{"formula": "NbRu2Al", "sg": "Fm-3m", "case": "neutral Nb-on-Al antisite, 32-atom cell", "xc": "GGA-PBE", "remark": "doubtful", "near-Fermi-level density of states (DOS, window half-width ≈ 0.4 eV) [states/eV per atom]": 0.264}
{"formula": "8H-ZnS", "case": "substitutional Se on the S site (SeS) (site 1 of 4), on 1 of 24 sublattice sites", "xc": "SevenNet-0 (machine-learned potential)", "energy of substitution [eV]": 0.26}